Ti₄C₃ [Cmmm] was studied in PBEsol, where its DOS within ~0.2 eV of EF equals 0.427 states/eV per atom. TiSSe [P2₁/m] was studied in r2SCAN+rVV10, where its DOS within ~0.2 eV of EF equals 0.152 states/eV per atom. Within r2SCAN, WTa₅ [P3̄m1] is found to have a DOS within ~0.2 eV of EF of 1.093 states/eV per atom. Within PBEsol, In₃BN₂P₂ [P4̄m2] (under biaxial strain of +0.75% in the (001) plane) is found to have a DOS within ~0.2 eV of EF of 0.114 states/eV per atom, a strain energy of 0.856 meV/atom and an average in-plane stress (tensile positive) of 1.123 GPa. Within rev-vdW-DF2, LaPdPb2Si [I4mm] is found to have a DOS within ~0.2 eV of EF of 0.341 states/eV per atom. Within PBEsol, Mg₄BaGe₂Si [P4/mmm] is found to have a DOS within ~0.2 eV of EF of 0.202 states/eV per atom, a Hill-averaged shear modulus GH of 40.45 GPa, a modulus of elasticity (Hill average) of 96.18 GPa, an elastic tensor component C11 of 104.6 GPa, an elastic tensor component C12 of 23.98 GPa and an elastic tensor component C13 of 28.25 GPa. Ca2Rh3Ni [R-3m] (+2% uniaxial strain along [1-100], other dimensions held) was studied in HSE06, where its DOS within ~0.2 eV of EF equals 0.576 states/eV per atom, its strain energy equals 4.201 meV/atom and its longitudinal stress in uniaxial tension (+) or compression (−) equals 3.872 GPa. Cu₈PtNi [P4/m] was studied in GAM (remark: doubtful), where its DOS within ~0.2 eV of EF equals 0.439 states/eV per atom. Within PBEsol, Ni₂Mn₃ [P4/mmm] (remark: doubtful) is found to have a DOS within ~0.2 eV of EF of 0.860 states/eV per atom, a spin polarization ratio near the Fermi energy of -18.93 %, a Hill-averaged shear modulus GH of 61.12 GPa, a modulus of elasticity (Hill average) of 164.0 GPa, an elastic tensor component C11 of 248.9 GPa and an elastic tensor component C12 of 100.9 GPa. CaCu2Al [P63/mmc] (on the lattice of BaCu2Al) was studied in r2SCAN+D3(BJ)-ATM, where its DOS within ~0.2 eV of EF equals 0.438 states/eV per atom. Within OFR2, Sc₂Si [P6̄2m] (constrained to the Ti₂Si lattice) is found to have a DOS within ~0.2 eV of EF of 1.079 states/eV per atom. Within PBEsol+SOC, anti-ThCr2Si2-type BiEr₂O₂ is found to have a DOS within ~0.2 eV of EF of 1.901 states/eV per atom, a maximum atom-resolved spin moment of 2.565 Bohr magnetons and a largest magnitude of the atomic orbital moment μL of 3.841 Bohr magnetons.